Crystal & Space group & Theory & Result \\
\hline
Zr5TaN6 & C2/m & r²SCAN & states at the Fermi level 0.35 per eV per atom \\
CsGd(SeO4)2 & P-3 & r²SCAN & electrons per atom (filled shells, Se 4p) 1.4; band centre from the valence band top (filled shells, Se 4p) -5.00 eV; electrons per atom (filled shells, O 2p) 4.9; band centre from the valence band top (filled shells, O 2p) -1.81 eV \\